Computed values

formula; space group; system; functional; remark; result
Si; -; substitutional palladium dopant, charge -1, spin 1/2, about C1 symmetry, nucleus: Si with 4 Si at 2.34 to 2.36 Å, 3.85 Å from the atom with the most spin; PBEsol on HSE06 geometries; "not the lowest state that a search found; the ground state is unsure"; net spin on the atom (in its Voronoi cell) 0.031 electrons
monoclinic HfO2; P21/c; Al on Hf's site, charge +1, spin 1, about C1 symmetry, nucleus: Hf with 7 O at 2.03 to 2.25 Å, 2.25 Å from the atom with the most spin; DD-PBE0 on HSE06 geometries; a lower, rearranged state exists; net spin on the atom (in its Voronoi cell) -0.020 electrons
3C-SiC; #216; carbon–silicon divacancy (V_C–V_Si), 3C polytype, charge 0, spin 1, about C3v symmetry, nucleus: Si with 4 C at 1.88 to 1.89 Å, 4.67 Å from the atom with the most spin, mean of 6 alike; PBEsol on HSE06 geometries; -; net spin on the atom (in its Voronoi cell) 0.005 electrons
α-quartz SiO2; -; phosphorus-hydrogen pair (P_Si–H_i), charge -1, spin 1/2, about C1 symmetry, nucleus: P with 1 H at 1.44 Å and 4 O at 1.67 to 1.77 Å, part of the defect and with the most spin; HSE06; this charge is never the stable one; "net spin on the atom (in its Voronoi cell) 0.511 electrons; net s spin on the atom (in its PAW sphere) 0.115 electrons; net p spin on the atom (in its PAW sphere) 0.183 electrons; net d spin on the atom (in its PAW sphere) 0.052 electrons"
diamond-cubic Ge; Fd-3m; vacancy of Ge, at the measured lattice, charge -3, spin 1/2, about C1 symmetry, nucleus: Ge with 4 Ge at 2.46 to 2.51 Å, 5.68 Å from the atom with the most spin; HSE06; "probably depends on the cell's size; sensitive to the k-mesh"; "net spin on the atom (in its Voronoi cell) 0.017 electrons; net s spin on the atom (in its PAW sphere) 0.002 electrons; net p spin on the atom (in its PAW sphere) 0.010 electrons"
β-Si3N4; -; boron-carbon pair (B_Si–C_N), charge -1, spin 1/2, on the N site with 3 Si at a mean 1.73 Å, about Cs symmetry, nucleus: Si with 3 N at 1.74 to 1.76 Å and 1 C at 1.82 Å, 1.82 Å from the atom with the most spin, mean of 2 alike; DD-PBE0 on HSE06 geometries; -; net spin on the atom (in its Voronoi cell) 0.027 electrons
A-type La2O3; -; oxygen divacancy (V_O–V_O), charge -2, spin 1, on the O site with 6 La at a mean 2.73 Å and the O site with 4 La at a mean 2.39 Å, about Cs symmetry, nucleus: La with 6 O at 2.35 to 2.77 Å, 3.74 Å from the atom with the most spin; HSE06; -; "net spin on the atom (in its Voronoi cell) 0.113 electrons; net s spin on the atom (in its PAW sphere) 0.003 electrons; net p spin on the atom (in its PAW sphere) 0.006 electrons; net d spin on the atom (in its PAW sphere) 0.026 electrons; net f spin on the atom (in its PAW sphere) 0.011 electrons"
sinoite (Si2N2O); -; vacancy-hydrogen pair (V_N–H_i), charge +1, spin 1/2, about C1 symmetry, nucleus: Si with 1 H at 1.55 Å, 1 O at 1.59 Å and 2 N at 1.69 to 1.71 Å, 3.52 Å from the atom with the most spin, mean of 2 alike; DD-PBE0 on HSE06 geometries; this charge is never the stable one; net spin on the atom (in its Voronoi cell) 0.115 electrons
hafnon (HfSiO4); -; silicon vacancy, charge 0, spin 1, about C1 symmetry, nucleus: O with 1 Si at 1.63 Å and 2 Hf at 2.15 to 2.23 Å, 3.28 Å from the atom with the most spin; r2SCAN on HSE06 geometries; "a lower, rearranged state exists; the state is in doubt"; net spin on the atom (in its Voronoi cell) 0.016 electrons
InP (indium phosphide); -; oxygen atom occupying a phosphorus lattice site, charge 0, spin 1/2, about Td symmetry, nucleus: P with 4 In at 2.56 Å, 10.22 Å from the atom with the most spin, mean of 4 alike; DD-PBE0 on HSE06 geometries; -; net spin on the atom (in its Voronoi cell) 0.001 electrons
GaAs (gallium arsenide); -; gallium-on-arsenic antisite, charge +1, spin 3/2, about Td symmetry, nucleus: Ga with 3 As at 2.44 Å and 1 Ga at 2.56 Å, 2.56 Å from the atom with the most spin, mean of 4 alike; r2SCAN on HSE06 geometries; the ground state is unsure; net spin on the atom (in its Voronoi cell) 0.190 electrons
zinc-blende Si0.5Ge0.5; -; germanium–silicon divacancy (V_Ge–V_Si), an ordered alloy, charge -2, spin 1, about Cs symmetry, nucleus: Si with 4 Ge at 2.40 to 2.44 Å, 4.33 Å from the atom with the most spin, mean of 4 alike; DD-PBE0 on HSE06 geometries; -; net spin on the atom (in its Voronoi cell) 0.058 electrons